Compound & Symmetry & Case & lab value & Functional & Calculated band gap E$_g$ [eV] \\
\hline
SiCl$_3$Br & Pmn2$_1$ & - & - & HSE06+D3(BJ) & 6.24 \\
HfPd6Zn & P4/mmm & +0.75% biaxial strain in the (001) plane & - & DFT-PBEsol & 0.00 \\
Y$_2$ZnSi$_2$ & Immm & - & - & DFT (LDA) & 0.00 \\
LuSbO$_4$ & Cmmm & on the lattice of ScSbO4 & - & vdW-DF-cx & 1.59 \\
ordered BCl$_{1.5}$I$_{1.5}$ & Pm & - & - & r2SCAN+D3(BJ) & 3.28 \\
MgAgAs-type TiPtGe & - & +3% biaxial strain in the (110) plane, other dimensions held & - & mBEEF & 0.92 \\
Ca$_2$LuWO$_6$ & C2/m & on the lattice of Sr2LuWO6 & - & DFT-HSE06 & 0.00 \\
Na$_3$AsSe$_4$ & I-43m & - & - & ωB97X & 6.31 \\
Zr3CoNi2Al3 & P-62m & - & - & DFT-HSE06 & 0.00 \\
AsSe$_2$S$_3$F & P1 & - & - & GW (G0W0 from r2SCAN) & 1.90 \\
MgPb$_3$S$_4$ & P3m1 & - & - & DFT-PBEsol & 1.12 \\
AuCu5Sn2 & I4/mmm & - & - & optPBE-vdW & 0.00 \\
Ba$_2$ZnAl & R3m & - & - & HISS & 0.00 \\
Ag$_2$SnTe$_3$ & Imm2 & - & Ag2SnTe3 (phase not stated): band gap 0.08 eV (thermal gap, transport) & DFT-r2SCAN & 0.00 \\
K$_2$HfCl$_2$I$_4$ & C2/m & +1.2% uniaxial strain along [001] & - & LAK & 2.61 \\
MoAl & Fd-3m & - & - & vdW-DF2 & 0.00 \\